First-principles data

Neutral H at an interstitial site (H_{i}) in Zr3GeO8 (Cmmm) (24-atom supercell, elemental reference states) was studied in MACE-MPA-0+D3(BJ) (machine-learned potential), where its formation energy equals -0.68 eV.
AgAuSn (I4mm) was studied in PET-OMat-S (machine-learned potential), where its volume equals 20.6 Å³ per atom.
Within WC, the CoNiAl2(110) surface (P4/mmm) (6.1 Å slab) is found to have a magnetic moment of 0.00 μB per atom.
Within PBE, the rutile tungsten dioxide(001) surface (4.1 Å slab) is found to have a surface energy of 1.73 J/m².
The neutral Zn vacancy (VZn) in Mg3ZnO4 (C2/m) (32-atom supercell, elemental reference states) was studied in PBEsol, where its formation energy equals 5.19 eV.
An Al dopant on a Hg site (AlHg) (site 3 of 3) in Sr3Ca3Hg4 (Amm2) (with 12.5% aluminum) was studied in PBEsol, where its density of states within about 0.4 eV of the Fermi level equals 0.884 states/eV per atom.
Within PET-MAD-S 1.6 (machine-learned potential), the MnP-type iridium monosilicide(001) surface (12.5 Å slab) is found to have a surface energy of 2.16 J/m².
the NiCuZn2(110) surface (Pmmm) (6.3 Å slab) was studied in r2SCAN (remark: doubtful: it includes the strain energy of another functional's geometry), where its surface energy equals 1.40 J/m².